Simulation summary

Within r2SCAN, an O atom (bonded to 2 In, 1 Ga and 1 Zn; 3.02 Å from the defect) at an O vacancy (charge 0; the missing O was bonded to 2 In and 1 Ga; nearest metals Ga at 1.1 Å, In at 2.0 Å, In at 3.0 Å, Zn at 3.2 Å and In at 3.6 Å) in non-crystalline InGaZnO$_4$ formed by cooling at 270 kelvin per picosecond (remark: not checked against measurements; a learned potential made the glass; includes a lasting rearrangement of the glass; with the core hole its sign may differ) is found to have an O 1s binding energy shift in the initial-state approximation, relative to the O mean in the pristine film of -0.11 eV and an initial-state O 1s core-level shift (CLS) from the same atom's binding energy in the pristine structure of -0.25 eV.